With TPSS, we obtain for Ga3Al5Sb7As (space group P1, No. 1) (remark: doubtful: it includes the strain energy of another functional's geometry) a mixing energy relative to Ga3Al5Sb8 and Ga3Al5As8 in the Cm structure of 14.87 meV per atom.